{"formula": "slab model of the orthorhombic Pca21 ZrO₂ (001) surface (free-standing, 6 cation layers)", "case": "polar axis along c, 1×2 supercell (53 Å²) with 2 OH⁻ adsorbed on the positive surface and 2 H⁺ on the negative surface, 1 Zn substituting for Zr and 1 oxygen vacancy, dopants in the outermost cation layer of the positive polar surface", "xc": "r²SCAN+rVV10", "remark": "not checked against measurements; the doped film is only metastable", "average effective coordination number of Zn": 3.8, "average bond length around zinc [Å]": 2.006, "mean Bader charge qB of zinc [e]": 1.33, "shortest Zn–V_O distance [Å]": 2.29, "average change in host bond vectors far from the dopant sites [Å]": 0.01}
{"formula": "vacuum-separated Hf₀.₅Zr₀.₅O₂ (101) slab containing 6 cation planes and constructed from the tetragonal structure (space group P42/nmc)", "case": "indexed with a 3.6 × 3.6 × 5.2 Å unit cell, Hf and Zr alternating plane by plane, unpassivated faces, 1 Zn at Hf sites plus 1 vacant O site per 45 Å² cell, dopants in the next-to-outermost cation layer", "xc": "r²SCAN+rVV10", "remark": "not checked against measurements; the doped film is only metastable", "average effective coordination number of Zn": 5.7, "average bond length around zinc [Å]": 2.150, "mean Bader charge qB of zinc [e]": 1.40, "shortest Zn–V_O distance [Å]": 4.21, "average change in host bond vectors far from the dopant sites [Å]": 0.01}